Simulation summary

Task: estimate the r²SCAN result for orthorhombic Co1 Ni2 in Immm (remark: without LO-TO splitting).
Answer: highest phonon wavenumber at q = 0 (without LO–TO splitting) 269 1/cm

Task: estimate the r²SCAN result for Zn2GeS4 in I-42m (remark: without LO-TO splitting).
Answer: highest phonon wavenumber at q = 0 (without LO–TO splitting) 392 1/cm